Computed values

Compound & Space group & Case & Theory & Remark & W$_{sep}$(with Rh) − W$_{sep}$(pure) per Rh atom for rigid cleavage [eV] & Ideal cleavage strength (rigid separation, estimated at the opening where the r2SCAN stress peaks) [GPa] & Relative shift of the maximum traction from the pure-crystal value, estimated at the opening of maximum traction in r2SCAN [%] \\
\hline
Ir & Fm$\bar{3}$m, #225 & (111) cleavage through a layer of substitutional Rh on Ir sites, 1 Rh per 4 primitive in-plane unit cells (planar density 3.91 × 10¹⁴ cm⁻²), electrically neutral cell, fracture plane between layers initially 2.22 Å apart & r2SCAN+rVV10 on r2SCAN geometries & not checked against measurements & -0.01 & 44.4 & -1.5 \\